DFT results

Calculations on Ba2BiNbO6 (space group Amm2, no. 38) with GGA-PBEsol (remark: doubtful: it includes the strain energy of another functional's geometry) yield a ΔH_f of -2.5 eV/atom. With GGA-PBEsol, we obtain for ClF6Na2Pb (space group Fm-3m, no. 225) a ΔH_f of -1.7 eV/atom. With r²SCAN, we obtain for Hg6S3Se2Te (space group Cm, no. 8) (remark: doubtful: it includes the strain energy of another functional's geometry) a ΔH_f of -0.2 eV/atom. With LAK, we obtain for C2Ge4Si5Ta (space group Pm, no. 6) (remark: doubtful: it includes the strain energy of another functional's geometry) a ΔH_f of 0.4 eV/atom.